{"compound": "one HF molecule on free-standing monolayer 1H-MoS2 with a through-sheet S divacancy formed by the nearest top and bottom S vacancies", "method": "rev-vdW-DF2 on r2SCAN+rVV10 geometries", "remark": "r2SCAN+rVV10 missed its lab check on the few such cases measured; one such state, which may not be the lowest", "energy of the dissociated, chemisorbed fragments relative to the free molecule [eV]": -1.12}